| Crystal | Symmetry | Case | Functional | Result |
|---|---|---|---|---|
| LaY$_4$Cd | No. 123 | - | DFT-HSE06 | C$_{33}$ 51.20 GPa; C$_{44}$ 36.54 GPa; Hill-averaged Poisson ratio 0.242; v$_L$ (polycrystal) 3.711 km/s; transverse elastic wave velocity in the polycrystal 2.165 km/s; Debye temperature (elastic) 224.5 K |
| CaTiGa | No. 129 | - | DFT-PBEsol | C$_{33}$ 69.85 GPa; C$_{44}$ 25.22 GPa; Drude ħω_p (rms average over x, y and z) 2.654 eV; ω$_p$ (basal plane) 3.054 eV; ħω_p,c 1.578 eV; ρ × λ (directional average) 19.86 10⁻¹⁶ Ω m² |
| W$_3$V$_2$C$_5$ | No. 187 | - | DFT-PBEsol | C$_{33}$ 866.7 GPa; C$_{44}$ 203.6 GPa; Hill-averaged Poisson ratio 0.246; v$_L$ (polycrystal) 7.363 km/s; transverse elastic wave velocity in the polycrystal 4.275 km/s; Debye temperature (elastic) 659.4 K |
| LaH$_2$I | No. 164 | - | rVV10 | C$_{33}$ 48.45 GPa; C$_{44}$ 9.44 GPa; Hill-averaged Poisson ratio 0.261 |
| CsAcF$_4$ | No. 123 | - | DFT-PBEsol | C$_{33}$ 79.29 GPa; C$_{44}$ 18.23 GPa; Hill-averaged Poisson ratio 0.303; v$_L$ (polycrystal) 3.757 km/s; transverse elastic wave velocity in the polycrystal 1.998 km/s; Debye temperature (elastic) 242.9 K |
| YZrB$_4$ | No. 191 | 1 + 1 superlattice | DFT-PBEsol | C$_{33}$ 393.4 GPa; C$_{44}$ 213.0 GPa; Drude ħω_p (rms average over x, y and z) 5.234 eV; ω$_p$ (basal plane) 5.452 eV; ħω_p,c 4.769 eV; ρ × λ (directional average) 12.66 10⁻¹⁶ Ω m² |
| BaRh$_2$GeAs | No. 107 | - | DFT-PBEsol | C$_{33}$ 85.03 GPa; C$_{44}$ 39.38 GPa; Hill-averaged Poisson ratio 0.268; v$_L$ (polycrystal) 4.189 km/s; transverse elastic wave velocity in the polycrystal 2.359 km/s; Debye temperature (elastic) 284.1 K |
| Ni6SiSb | P4/mmm | - | DFT-PBEsol | C$_{33}$ 307.3 GPa; C$_{44}$ 105.1 GPa; Hill-averaged Poisson ratio 0.312; v$_L$ (polycrystal) 6.054 km/s; transverse elastic wave velocity in the polycrystal 3.162 km/s; Debye temperature (elastic) 467.8 K |
| NiCo$_2$SiGe | No. 187 | - | DFT-PBEsol | C$_{33}$ 362.8 GPa; C$_{44}$ 90.91 GPa; Drude ħω_p (rms average over x, y and z) 4.073 eV; ω$_p$ (basal plane) 4.468 eV; ħω_p,c 3.135 eV; ρ × λ (directional average) 11.00 10⁻¹⁶ Ω m² |
| Sc$_2$Al$_3$Ge | No. 166 | - | DFT-PBEsol | C$_{33}$ 183.0 GPa; C$_{44}$ 76.27 GPa; Drude ħω_p (rms average over x, y and z) 3.043 eV; ħω_p,c 2.890 eV; ρ × λ (directional average) 24.18 10⁻¹⁶ Ω m²; ρ$_{0λ}$ within the basal plane 23.31 10⁻¹⁶ Ω m² |
| Li2RhO2F | P-3m1 | - | DFT-PBEsol | C$_{33}$ 145.8 GPa; C$_{44}$ 37.88 GPa; Hill-averaged Poisson ratio 0.305; v$_L$ (polycrystal) 5.709 km/s; transverse elastic wave velocity in the polycrystal 3.025 km/s; Debye temperature (elastic) 482.7 K |
| SrLaAg$_2$Ga$_2$ | No. 164 | - | DFT-HSE06 | C$_{33}$ 52.84 GPa; C$_{44}$ 15.65 GPa; Hill-averaged Poisson ratio 0.317; v$_L$ (polycrystal) 3.325 km/s; transverse elastic wave velocity in the polycrystal 1.722 km/s; Debye temperature (elastic) 194.9 K |
| Hf$_2$Cr$_3$Pt | No. 166 | - | DFT-PBEsol | C$_{33}$ 337.8 GPa; C$_{44}$ 89.14 GPa; Hill-averaged Poisson ratio 0.338; v$_L$ (polycrystal) 4.953 km/s; transverse elastic wave velocity in the polycrystal 2.452 km/s; Debye temperature (elastic) 332.9 K |
| Hf2WAl3 | R-3m | - | DFT-HSE06 | C$_{33}$ 291.2 GPa; C$_{44}$ 121.6 GPa; Hill-averaged Poisson ratio 0.222; v$_L$ (polycrystal) 5.469 km/s; transverse elastic wave velocity in the polycrystal 3.270 km/s; Debye temperature (elastic) 415.1 K |
| Zn$_6$S$_4$SeTe | No. 156 | - | DFT-PBEsol | C$_{33}$ 131.2 GPa; C$_{44}$ 25.70 GPa; Hill-averaged Poisson ratio 0.305; v$_L$ (polycrystal) 4.808 km/s; transverse elastic wave velocity in the polycrystal 2.546 km/s; Debye temperature (elastic) 306.8 K |
| TaTi3CN3 | P4mm | - | DFT-PBEsol | C$_{33}$ 697.8 GPa; C$_{44}$ 165.6 GPa; Hill-averaged Poisson ratio 0.230; v$_L$ (polycrystal) 8.449 km/s; transverse elastic wave velocity in the polycrystal 5.006 km/s; Debye temperature (elastic) 772.1 K |
| SrNiGa$_3$ | No. 107 | - | DFT-PBEsol | C$_{33}$ 116.1 GPa; C$_{44}$ 42.15 GPa; Drude ħω_p (rms average over x, y and z) 5.477 eV; ω$_p$ (basal plane) 5.659 eV; ħω_p,c 5.095 eV; ρ × λ (directional average) 11.19 10⁻¹⁶ Ω m² |
| Ti$_4$GaSn | No. 187 | - | HSE12s | C$_{33}$ 278.6 GPa; C$_{44}$ 73.05 GPa; Hill-averaged Poisson ratio 0.262; v$_L$ (polycrystal) 6.151 km/s; transverse elastic wave velocity in the polycrystal 3.492 km/s; Debye temperature (elastic) 449.8 K |
| V$_2$Ru$_3$ | No. 139 | - | DFT-PBEsol | C$_{33}$ 381.4 GPa; C$_{44}$ 102.4 GPa; Drude ħω_p (rms average over x, y and z) 3.583 eV; ω$_p$ (basal plane) 4.082 eV; ħω_p,c 2.275 eV; ρ × λ (directional average) 12.19 10⁻¹⁶ Ω m² |
| La3RhAl3Ge2 | P-62m | - | DFT-PBEsol | C$_{33}$ 163.0 GPa; C$_{44}$ 76.11 GPa; Hill-averaged Poisson ratio 0.251; v$_L$ (polycrystal) 4.857 km/s; transverse elastic wave velocity in the polycrystal 2.802 km/s; Debye temperature (elastic) 331.8 K |
| trigonal tantalum tungsten molybdenum phosphide (Ta2WMoP4) | P3m1 | - | DFT-PBEsol | C$_{33}$ 469.2 GPa; C$_{44}$ 223.9 GPa; Hill-averaged Poisson ratio 0.245; v$_L$ (polycrystal) 6.236 km/s; transverse elastic wave velocity in the polycrystal 3.624 km/s; Debye temperature (elastic) 487.9 K |
| Mg$_4$IrPdGe$_2$ | No. 187 | - | DFT-PBEsol | C$_{33}$ 149.5 GPa; C$_{44}$ 52.76 GPa; Hill-averaged Poisson ratio 0.254; v$_L$ (polycrystal) 5.174 km/s; transverse elastic wave velocity in the polycrystal 2.972 km/s; Debye temperature (elastic) 379.6 K |
| CdZrSeO$_6$ | No. 149 | - | DFT-PBEsol | C$_{33}$ 130.4 GPa; C$_{44}$ 25.90 GPa; Hill-averaged Poisson ratio 0.348; v$_L$ (polycrystal) 5.573 km/s; transverse elastic wave velocity in the polycrystal 2.689 km/s; Debye temperature (elastic) 388.9 K |
| CsKPbF$_6$ | No. 149 | - | DFT-PBEsol | C$_{33}$ 14.10 GPa; C$_{44}$ 7.57 GPa; Hill-averaged Poisson ratio 0.322; v$_L$ (polycrystal) 2.488 km/s; transverse elastic wave velocity in the polycrystal 1.276 km/s; Debye temperature (elastic) 148.3 K |